1. monoclinic HfO2 (P21/c), interstitial Hf, net spin 1 μB at charge +3 and 0 μB at charge +2: HISS (remark: the host also self-traps holes; such values missed their lab check) emission width at 0 K (hole capture at charge +2) 0.46 eV
2. 4H-SiC, interstitial Ir atom (Ir_{i}), total magnetization (μB): 1 for q = 0, 0 for q = -1: HISS (remark: such values missed their lab check) emission width at 0 K (electron capture at charge 0) 0.34 eV, emission width at 0 K (hole capture at charge -1) 0.31 eV
3. diamond cubic Si (Fd-3m), complex of a substitutional Pt dopant and a substitutional Ga dopant (PtSi–GaSi), total magnetization (μB): 1 for q = 0, 0 for q = -1: DD-r2SCAN (remark: the spin is unsure; such values missed their lab check) emission width at 0 K (electron capture at charge 0) 0.10 eV, emission width at 0 K (hole capture at charge -1) 0.11 eV
4. α-Al2O3 (R-3c), Fe on Al's site, net spin 4 μB at charge +1 and 5 μB at charge 0, in a metastable form at charge +1: DD-r2SCAN (remark: such values missed their lab check) emission width at 0 K (electron capture at charge +1) 0.80 eV